Simulation summary

The (110) surface of Zr4TaC5 (I4/mmm) (9.2 Å film) was studied in rev-vdW-DF2, where its workfunction equals 4.06 eV.